{"compound": "hexagonal VCoSi", "space_group": "P6₃mc, hexagonal", "method": "DFT-LDA", "density of states within about 0.2 eV of the Fermi energy [states/eV per atom]": 0.319}
{"compound": "tetragonal LaYSn₂", "space_group": "P4/mmm, tetragonal", "system": "using the LaYAl₂ cell parameters", "method": "r2SCAN meta-GGA", "density of states within about 0.2 eV of the Fermi energy [states/eV per atom]": 1.146, "average band velocity magnitude at EF [10⁵ m/s]": 3.229, "directionally averaged bare plasma frequency [eV]": 4.246, "in-plane Drude plasma frequency [eV]": 4.240, "c-axis Drude plasma frequency [eV]": 4.258, "direction-averaged ρλ [10⁻¹⁶ Ω m²]": 11.87}
{"compound": "orthorhombic TiCoIrAl", "space_group": "Pmmm, orthorhombic", "method": "r2SCAN meta-GGA", "density of states within about 0.2 eV of the Fermi energy [states/eV per atom]": 0.330, "average band velocity magnitude at EF [10⁵ m/s]": 4.088, "spin polarisation of the electronic states near the Fermi level [%]": 90.91, "max. atomic spin moment ms [μ_B]": 1.313}
{"compound": "eta-AuSn₄", "space_group": "Ccce, orthorhombic", "system": "(001)-plane biaxial strain: +1.6%, cell clamped out of plane", "method": "r2SCAN+D3(BJ)", "density of states within about 0.2 eV of the Fermi energy [states/eV per atom]": 0.417, "energy relative to the unstrained structure [meV atom⁻¹]": 5.437, "mean in-plane stress (negative in compression) [GPa]": 2.127}
{"compound": "tetragonal HfMgAl₂", "space_group": "P4/mmm, tetragonal", "method": "GGA-PBEsol", "density of states within about 0.2 eV of the Fermi energy [states/eV per atom]": 0.304, "average band velocity magnitude at EF [10⁵ m/s]": 7.110, "Voigt–Reuss–Hill shear modulus [GPa]": 70.91, "E_VRH [GPa]": 169.8, "C11 [GPa]": 174.6, "C12 [GPa]": 44.21}
{"compound": "tetragonal Ti₂Ni₃Al", "space_group": "P4/mmm, tetragonal", "method": "AM05", "density of states within about 0.2 eV of the Fermi energy [states/eV per atom]": 1.085}
{"compound": "tetragonal Pd₅SnSi", "space_group": "P4/mmm, tetragonal", "method": "vdW-DF", "density of states within about 0.2 eV of the Fermi energy [states/eV per atom]": 0.176}
{"compound": "hexagonal Sc₂PBi", "space_group": "P6₃/mmc, hexagonal", "system": "pressure: 2 GPa", "method": "WC", "density of states within about 0.2 eV of the Fermi energy [states/eV per atom]": 0.534}
{"compound": "Mg2NiGa3", "space_group": "Pmm2", "system": "on the lattice of Mg2PdGa3", "method": "WC", "density of states within about 0.2 eV of the Fermi energy [states/eV per atom]": 0.371}
{"compound": "tetragonal ZrTiNi₂Ge₄", "space_group": "P4mm, tetragonal", "system": "pressure: 5 GPa", "method": "DFT-LDA", "density of states within about 0.2 eV of the Fermi energy [states/eV per atom]": 0.651}
{"compound": "cubic CaLaCuGa", "space_group": "F4̄3m, cubic", "method": "mBEEF", "density of states within about 0.2 eV of the Fermi energy [states/eV per atom]": 0.660, "average band velocity magnitude at EF [10⁵ m/s]": 4.490}
{"compound": "ScHfAl", "space_group": "P4/nmm", "system": "on the lattice of ScHfSn", "method": "GGA-PBEsol", "density of states within about 0.2 eV of the Fermi energy [states/eV per atom]": 0.928, "directionally averaged bare plasma frequency [eV]": 2.762, "in-plane Drude plasma frequency [eV]": 2.996, "c-axis Drude plasma frequency [eV]": 2.221, "direction-averaged ρλ [10⁻¹⁶ Ω m²]": 18.32, "product of resistivity and electron mean free path in the ab plane [10⁻¹⁶ Ω m²]": 16.03}
{"compound": "cubic NaMgLaAg", "space_group": "F4̄3m, cubic", "system": "using the CaMgLaAg cell parameters", "method": "HSE06 hybrid DFT", "density of states within about 0.2 eV of the Fermi energy [states/eV per atom]": 0.873, "average band velocity magnitude at EF [10⁵ m/s]": 4.171}
{"compound": "tetragonal NiB", "space_group": "I4₁/amd, tetragonal", "method": "r2SCAN meta-GGA", "density of states within about 0.2 eV of the Fermi energy [states/eV per atom]": 0.555, "Voigt–Reuss–Hill shear modulus [GPa]": 116.0, "E_VRH [GPa]": 305.3, "total-energy difference E − E_Cmcm [meV atom⁻¹]": 17.25, "νH": 0.315, "longitudinal wave speed cL in a polycrystal [km s⁻¹]": 7.679}
{"compound": "tetragonal Sr₂CuO₄", "space_group": "I4/mmm, tetragonal", "system": "pressure: 4 GPa", "method": "r2SCAN+D3(BJ)", "density of states within about 0.2 eV of the Fermi energy [states/eV per atom]": 0.248}
{"compound": "VWIrNi", "space_group": "Pmmm", "method": "r2SCAN meta-GGA", "density of states within about 0.2 eV of the Fermi energy [states/eV per atom]": 0.537, "average band velocity magnitude at EF [10⁵ m/s]": 4.916, "directionally averaged bare plasma frequency [eV]": 5.641, "direction-averaged ρλ [10⁻¹⁶ Ω m²]": 9.071}
{"compound": "rhombohedral TaWTi₂C₄", "space_group": "R3m, rhombohedral", "method": "HSE06 hybrid DFT", "density of states within about 0.2 eV of the Fermi energy [states/eV per atom]": 0.261}
{"compound": "trigonal Sn₆SiC", "space_group": "P3m1, trigonal", "method": "HSE06 hybrid DFT", "density of states within about 0.2 eV of the Fermi energy [states/eV per atom]": 0.185}
{"compound": "tetragonal Tl₃BiTe₄", "space_group": "I4/mmm, tetragonal", "method": "GGA-PBEsol", "density of states within about 0.2 eV of the Fermi energy [states/eV per atom]": 0.510}
{"compound": "orthorhombic ordered PbGe₀.₂₅Sn₀.₇₅", "space_group": "Amm2, orthorhombic", "method": "TASK", "density of states within about 0.2 eV of the Fermi energy [states/eV per atom]": 0.140}
{"compound": "NiTi", "space_group": "P21/m", "system": "+3.6% shear strain between [100] and [010]", "method": "HSE06 hybrid DFT", "density of states within about 0.2 eV of the Fermi energy [states/eV per atom]": 0.272, "average band velocity magnitude at EF [10⁵ m/s]": 3.970, "energy relative to the unstrained structure [meV atom⁻¹]": 5.391, "τ_shear [GPa]": 3.481}
{"compound": "trigonal Pt₃Se₄Te₂", "space_group": "P3m1, trigonal", "system": "pressure: 2 GPa", "method": "rVV10", "density of states within about 0.2 eV of the Fermi energy [states/eV per atom]": 0.349}
{"compound": "trigonal PtAg", "space_group": "P3̄m1, trigonal", "method": "r2SCAN+SOC", "density of states within about 0.2 eV of the Fermi energy [states/eV per atom]": 0.567, "average band velocity magnitude at EF [10⁵ m/s]": 5.779}
{"compound": "inverse perovskite Sc₃InN", "system": "uniaxial ε_[111] = -3%, ε⊥ = 0", "method": "GGA-PBEsol", "density of states within about 0.2 eV of the Fermi energy [states/eV per atom]": 0.441, "energy relative to the unstrained structure [meV atom⁻¹]": 11.81, "axial stress under uniaxial loading (tensile positive) [GPa]": -7.583}
{"compound": "rhombohedral HfHgTe₂", "space_group": "R3̄m, rhombohedral", "method": "SCAN", "density of states within about 0.2 eV of the Fermi energy [states/eV per atom]": 0.168, "average band velocity magnitude at EF [10⁵ m/s]": 4.014}
{"compound": "tetragonal SrRhGe₃", "space_group": "I4mm, tetragonal", "method": "r2SCAN+SOC", "density of states within about 0.2 eV of the Fermi energy [states/eV per atom]": 0.343}
{"compound": "CaNiZnAl2", "space_group": "I4mm", "method": "GGA-PBEsol", "density of states within about 0.2 eV of the Fermi energy [states/eV per atom]": 0.567, "Voigt–Reuss–Hill shear modulus [GPa]": 31.99, "E_VRH [GPa]": 84.32, "C11 [GPa]": 103.5, "C12 [GPa]": 57.62, "C13 [GPa]": 65.07}
{"compound": "tetragonal Mo₂Ag₂Cu", "space_group": "I4mm, tetragonal", "system": "+1.6% uniaxial strain parallel to [001]", "method": "GGA-PBEsol", "density of states within about 0.2 eV of the Fermi energy [states/eV per atom]": 0.698, "energy relative to the unstrained structure [meV atom⁻¹]": 1.326, "axial stress under uniaxial loading (tensile positive) [GPa]": 1.887}
{"compound": "tetragonal Ta₂CrIr", "space_group": "P4/mmm, tetragonal", "system": "under biaxial strain of -3.6% in the (001) plane", "method": "DFT-LDA", "density of states within about 0.2 eV of the Fermi energy [states/eV per atom]": 0.646, "average band velocity magnitude at EF [10⁵ m/s]": 3.697, "energy relative to the unstrained structure [meV atom⁻¹]": 31.15, "mean in-plane stress (negative in compression) [GPa]": -10.27}
{"compound": "Sr2AgAuPd2Si4", "space_group": "C222", "method": "GGA-PBEsol", "density of states within about 0.2 eV of the Fermi energy [states/eV per atom]": 0.426, "Voigt–Reuss–Hill shear modulus [GPa]": 48.69, "E_VRH [GPa]": 125.8, "νH": 0.292, "longitudinal wave speed cL in a polycrystal [km s⁻¹]": 4.817, "transverse elastic wave velocity in the polycrystal [km s⁻¹]": 2.610}
{"compound": "cubic CuRh₂Al", "space_group": "Fm3̄m, cubic", "method": "OFR2", "density of states within about 0.2 eV of the Fermi energy [states/eV per atom]": 0.976, "average band velocity magnitude at EF [10⁵ m/s]": 3.513}
{"compound": "orthorhombic Ti₂WPd₃Ge₃", "space_group": "Amm2, orthorhombic", "method": "HSE03", "density of states within about 0.2 eV of the Fermi energy [states/eV per atom]": 0.543}